r2SCAN ΔSCF on r2SCAN+rVV10 geometries predicts that an O atom (bonded to H and O, and to Al of the surface) of intact adsorbed H2O2 on amorphous Al2O3 with a surface fluorine density of 7.2 nm⁻² (adsorbed at an areal density of 0.90/nm²) (remark: its lab check passed, but had no case like this; one small patch, and a learned potential made the glass; the surface is metastable, as it has a lower form; a bond of the surface opens; less sure, as electrons probably drifted into a level that the hole pulls down) has an O 1s BE (vs. E_vac of the adsorbate-free surface, one-point calibration to experiment) of 542.34 eV, a binding energy offset of the oxygen 1s photoemission peak from the substrate's own peak of 4.62 eV and a final-state (screening) contribution to the O 1s binding energy shift from the substrate line of 1.24 eV.
HSE06 ΔSCF on r2SCAN+rVV10 geometries gives an O atom (in C2H3Cl2HfO2; bonded to C and Hf; one of 2 alike) of the adsorbed product of the step O-HfCl3* + AcOH → O-HfCl2(OAc)* + HCl (earlier: HfCl4 binds at O-H and loses Cl as HCl) on hydroxylated α-cristobalite SiO2(101) (single silanols, 4.9 OH/nm²) (adsorbed at an areal density of 0.61/nm²) (remark: its lab check passed, but had no case like this; the product may have lower forms) an O 1s BE (vs. E_vac of the adsorbate-free surface, one-point calibration to experiment) of 538.23 eV and a binding energy offset of the oxygen 1s photoemission peak from the substrate's own peak of 0.27 eV.